According to PBEsol+DMFT, α-Ti₃C₂Al has a maximum dynamically screened moment of a d shell in the paramagnetic state of 0.065 Bohr magnetons, a largest equal-time local magnetic moment of any d shell of 1.530 Bohr magnetons and a quasiparticle mass enhancement of 1.091.
According to PBEsol+DMFT, PdNiIn₂ (Fm-3m, #225) has a maximum dynamically screened moment of a d shell in the paramagnetic state of 0.059 Bohr magnetons, a largest equal-time local magnetic moment of any d shell of 0.930 Bohr magnetons and a quasiparticle mass enhancement of 1.177.
According to PBEsol+DMFT, IrCo₂AlGa₂ (I4mm, #107) has a maximum dynamically screened moment of a d shell in the paramagnetic state of 0.237 Bohr magnetons, a largest equal-time local magnetic moment of any d shell of 1.360 Bohr magnetons and a quasiparticle mass enhancement of 1.496.
According to PBEsol+DMFT, Rh3Si2 (C2/m) has a maximum dynamically screened moment of a d shell in the paramagnetic state of 0.022 Bohr magnetons, a largest equal-time local magnetic moment of any d shell of 1.168 Bohr magnetons and a quasiparticle mass enhancement of 1.079.
At the PBEsol+DMFT level, MnC₂ (P6/mmm, #191) (fixed MnB₂ cell) shows a maximum dynamically screened moment of a d shell in the paramagnetic state of 2.707 Bohr magnetons and a largest equal-time local magnetic moment of any d shell of 3.125 Bohr magnetons.
At the PBEsol+DMFT level, Nb₆CN₂ (P-31m, #162) shows a maximum dynamically screened moment of a d shell in the paramagnetic state of 0.049 Bohr magnetons, a largest equal-time local magnetic moment of any d shell of 1.682 Bohr magnetons and a quasiparticle mass enhancement of 1.098.
According to PBEsol+DMFT, TiZr₃S₅Se₃ (P3m1, #156) has a maximum dynamically screened moment of a d shell in the paramagnetic state of 0.039 Bohr magnetons and a largest equal-time local magnetic moment of any d shell of 1.427 Bohr magnetons.
According to PBEsol+DMFT, ZrVSb (I4/mmm, #139) has a maximum dynamically screened moment of a d shell in the paramagnetic state of 0.276 Bohr magnetons, a largest equal-time local magnetic moment of any d shell of 1.885 Bohr magnetons and a quasiparticle mass enhancement of 1.227.
At the PBEsol+DMFT level, PdNiF6 (R-3) (+0.75% shear strain between [0001] and [11-20]) shows a maximum dynamically screened moment of a d shell in the paramagnetic state of 1.907 Bohr magnetons and a largest equal-time local magnetic moment of any d shell of 1.934 Bohr magnetons.
According to PBEsol+DMFT, Mn₆SSe₂Te₃ (Pm, #6) (fixed Mg₆SSe₂Te₃ cell) has a maximum dynamically screened moment of a d shell in the paramagnetic state of 4.832 Bohr magnetons and a largest equal-time local magnetic moment of any d shell of 4.849 Bohr magnetons.
At the PBEsol+DMFT level, Ta₂Ti₂GeSi (P4mm, #99) shows a maximum dynamically screened moment of a d shell in the paramagnetic state of 0.214 Bohr magnetons, a largest equal-time local magnetic moment of any d shell of 1.649 Bohr magnetons and a quasiparticle mass enhancement of 1.188.
According to PBEsol+DMFT, LiLuPdSn (F-43m, #216) has a maximum dynamically screened moment of a d shell in the paramagnetic state of 0.000 Bohr magnetons and a largest equal-time local magnetic moment of any d shell of 0.744 Bohr magnetons.